Simulation summary

gaseous Pd(allyl)F, name: (allyl)fluoropalladium by PBE0-D3(BJ)//ωB97X-D3(BJ) (remark: not checked against measurements) -> vertical IE 9.06 eV, adiabatic ionization energy (AIE) 8.76 eV, vertical first electron affinity 0.76 eV, adiabatic electron affinity 1.24 eV, vertical electron detachment energy of the anion 1.63 eV
gaseous ZnH2 by PBE0-D3(BJ) -> magnitude of the dipole moment 0.00 D, highest occupied molecular orbital eigenvalue, ε_HOMO -8.05 eV, calculated HOMO–LUMO gap 7.32 eV, zero-point vibrational energy 31.2 kJ/mol, absolute entropy at 298 K (standard state) 201 J/(mol K), harmonic wavenumber of the strongest infrared band 1944 cm-1
AlMe2(OiPr) adsorbed on bare W(110), associative (non-dissociative) adsorption at 0.88 nm⁻² by vdW-DF2 (remark: at best metastable, as a reacted form is lower in r2SCAN+rVV10) -> length of the shortest adsorbate-to-surface O-W bond 2.15 angstrom
OH-terminated amorphous Al2O3 (7.2 OH nm⁻²), B atom (bonded to 3 C, and to O of the surface) of intact adsorbed BMe3, adsorption density 0.90 nm⁻² by r²SCAN ΔSCF on r²SCAN+rVV10 geometries (remark: not checked against measurements; one small patch, and a learned potential made the glass; the surface is metastable, as it has a lower form) -> core-level B 1s binding-energy shift (relative to B bonded to 3 C in gaseous BMe3) -2.09 eV, initial-state part of the B 1s shift (relative to B bonded to 3 C in gaseous BMe3) -0.71 eV, final-state (screening) part of the B 1s shift (relative to B bonded to 3 C in gaseous BMe3) -1.38 eV
InGaZnO4 in the amorphous phase, In atom (with a share of the trapped electrons; neighbours O at 2.11, 2.13, 2.27 and 2.56 Å; nearest metal In at 2.94 Å; 3.6 Å from the defect) at interstitial H (charge -1; as a hydroxyl; nearest metals Zn at 2.2 Å, Ga at 2.2 Å, Ga at 2.6 Å, Zn at 2.8 Å and In at 3.1 Å) by HSE06 on r²SCAN geometries (remark: such values missed their lab check, which had only other elements; a learned potential made the glass; metals trap two of the electrons, and in HSE06 such forms are almost never as stable as charge +1; includes a lasting rearrangement of the glass) -> indium-115 quadrupolar coupling C_Q 338 MHz, asymmetry parameter η of the electric field gradient tensor 0.39
a-SiO2 with one OH per six Si and one extra La atom, charge state q = +2, electron chemical potential at midgap, average over the cells' most stable sites by r2SCAN (remark: not checked against measurements; the glass is a bond-switching model; charge or spin leaves the guest in some cells) -> solution energy with bulk lanthanum as the reference state -1.34 eV, solution energy relative to an isolated La atom -5.27 eV
amorphous Si3N4 with surface densities of 4.3 NH2 and 4.3 NH per nm², dicarbonyl(cyclopentadienyl)(ethyl)ruthenium adsorbed on a full inhibitor layer of acetylacetone (enol) (bound by Hacac + NH2* → C5H7O2* + NH3; 3.4 per nm²), 1.16 nm² slab cell, gas phase at 10 Pa by transition-state theory on optB88-vdW//r²SCAN+rVV10 (remark: not checked against measurements; one patch of a glass that a learned potential made; the slab has a lower form; with estimated vibrations) -> lg θeq for molecular adsorption at 250 °C, with no reactions considered -6.9
SnO2 (P42/mnm) with W on 2.08% of the Sn sites (5.7×10²⁰ cm⁻³), periodic array of neutral dopants, at the undoped r2SCAN lattice, no spin-orbit coupling by r2SCAN (remark: not checked against measurements) -> mean energy of the majority-spin W d level in the conduction band (above the valence band edge) 3.21 eV, bottom of the majority-spin W d level in the conduction band (above the valence band edge) 3.05 eV, top of the majority-spin W d level in the conduction band (above the valence band edge) 3.40 eV, filling of the majority-spin W d level in the conduction band 0.0 %, share on W of the majority-spin W d level in the conduction band 62 %
reaction TaCp(CO)4(g) + 2 SiHCl3(g) + 9/2 H2(g) → TaSi2(s) + 5/2 C2H4(g) + 4 CO(g) + 6 HCl(g) by optB88-vdW//rev-vdW-DF2 (remark: this method missed its lab check, putting depositions too far uphill) -> ΔE_rxn (electronic) 7.42 eV, ΔG at 200 °C with each gas at 1 bar 3.73 eV, ΔG at 300 °C with each gas at 1 bar 2.94 eV, ΔG at 400 °C with each gas at 1 bar 2.17 eV
gas-phase dissociation Ru(allyl)2(cod) → Ru(allyl)(cod) + allyl, cod: 1,5-cyclooctadiene by r²SCAN-D4//ωB97X-D3(BJ) (remark: not checked against measurements) -> ΔE_diss(0 K) 2.18 eV
a shorted capacitor of polar (Pca21) Hf0.5Zr0.5O2 (001) between W(110) electrodes, 8 cation planes thick, ordered alloy, bcc W strained to fit the film, abrupt single-domain model, polarization counted from cubic fluorite, with Ta in place of all the outermost cations and 1/2 O added for each outermost cation at its top interface, at the top electrode by RPBE on r²SCAN+rVV10 geometries (remark: the same calculation in r2SCAN+rVV10 missed its lab check; includes any change in the interface's bonding) -> n-type Schottky barrier for P away from the electrode relative to P toward it 0.69 eV
α-SiO2(0001) (quartz) bearing 9.7 geminal Si-OH groups per nm², ordered monolayer of the aminosilane C14H16F17NSi (O-H* + R-SiMe2(NMe2) → O-SiMe2R* + HNMe2, R = 1H,1H,2H,2H-perfluorodecyl), 3.25 molecules/nm², 2 per cell by optB88-vdW on rev-vdW-DF2 geometries (remark: not checked against measurements) -> grafting energy per molecule from the vapour onto the ungrafted surface (favourable when negative) -0.63 eV